Computed values

## the reaction O2* → 2 O* on Si-terminated tetragonal MoSi2(112) precovered with 12.1 O per nm², 1.24 nm² cell
optB88-vdW//rev-vdW-DF2 results
remark: the same calculation in rev-vdW-DF2 missed its lab check on clean surfaces' barriers; the surface itself rearranges; the layer rearranges into a higher form than its reference, and a lower one may exist; the layer has a lower arrangement that the search missed; may include a further rebuilding of the surface; the path may rise further; only an estimate, as no saddle converged
reverse activation barrier from the separately adsorbed products: 3.97 eV

## gas-phase reaction between SiH₃N(CH₃)₂ and SiF₂ yielding the insertion product CH₃N(CH₃)SiH₂SiHF₂
ωB97X-D3(BJ) results
reaction entropy at 298 K and 1 bar: -167.1 J/(mol K)
zero-point contribution to the reaction enthalpy: 8.0 kJ/mol

## pristine (001) facet of C54-type TiSi₂, Pt atom (in C3H9Pt; bonded to 3 C, and to 2 Si and Ti of the surface) of reacted Pt(MeCp)Me3 (split into C3H9Pt (on Si and Ti) and C6H7 (on Ti)), surface coverage 0.64 nm⁻²
r2SCAN on r2SCAN+rVV10 geometries results
remark: the thin slab distorts; the surface is metastable, as it has a lower form; other products may be lower
Bader charge of Pt (ground state): -0.48 e
Bader charge of Pt (with the core hole, counting its charge): -0.37 e
adsorbate's gain of Bader electrons with the core hole (which overstates the charge transfer): 0.76

## Al₀.₇₅Sc₀.₂₅N (wurtzite), La content 2.08% of cation sites, stress-free, Al₃₅Sc₁₂LaN₄₈ SQS supercell, one configuration, monodomain
hybrid DFT (HSE06) results
remark: the same calculation in r2SCAN+rVV10 missed its lab check
piezoelectric constant d33: 14.6 pm/V
piezoelectric constant d31: -5.5 pm/V
piezoelectric constant d15: -3.3 pm/V
piezoelectric constant d33,f of a clamped film (along c): 8.99 pm/V